DFT results

Formula; System; Functional; Remark; Log10 of the rate constant of crossing the barrier in s⁻¹ (from the adsorbed state, 300 °C); Log10 of the rate constant of crossing the barrier in s⁻¹ (from the adsorbed state, 400 °C)
alpha-cristobalite SiO2 (101) surface, single silanol coverage 4.9 /nm²; reaction O-H* + SiH4 → O-SiH3* + H2 (first ligand exchange), A = 1.63 nm² per surface cell; transition-state theory on ωB97M-V//r²SCAN+rVV10 with a CCSD(T) cluster correction; r2SCAN+rVV10 missed its lab check on barriers; -4.3; -2.1